HSE06 gives InZn2LiTe4 in Pmn2_1, no. 31 a computed least direct gap of 2.21 eV, a density of 5.12 g/cm³ and an energy above competing phases of 10 meV/atom.
r2SCAN predicts that Mo2Rb6O9 in Fm-3m, no. 225 has a computed band gap of 1.99 eV.
r2SCAN predicts that Be4SrO5 in P2_1/c, no. 14 has a density of 3.49 g/cm³ and a cohesive energy of 6.04 eV/atom.
r2SCAN gives SmPt3Ge in P4/nmm a shear modulus of 67 GPa and a Young's modulus of 177 GPa.
r2SCAN gives a (1 1 0)-oriented Heusler AlHfRu2 surface a surface energy of 2.30 J/m2.
G0W0 from r²SCAN gives disodium tetrachloromercurate in Fd-3m, no. 227 a computed band gap by G0W0 of 5.41 eV.
r2SCAN gives the (100) surface of Ba2FeWO6 in Fm-3m a surface energy of 1.18 J/m2.
r²SCAN+rVV10 gives diarsenic triselenide in P2_1/m, no. 11 a magnetic moment of 0.00 μB/atom.
r2SCAN predicts that a neutral vacant Fe site (Va_Fe) in AlVFe2 in P-3m1, no. 164 (remark: unsure) has a change of the net moment by a vacancy of 0.00 μB.
r2SCAN gives the (010) surface of InP2O2N3 in Cm an ionization potential of 5.71 eV.
r²SCAN+rVV10 gives CaCs2At2I2 in I4/mmm, no. 139 a magnetic moment of 0.00 μB/atom.
r²SCAN+U predicts that Ca2FeAlO6 in P21/c has a largest atomic moment of 2.69 μB, a magnetisation of 0.00 T and a lead of parallel spins over the best other order of -10 meV per magnetic atom.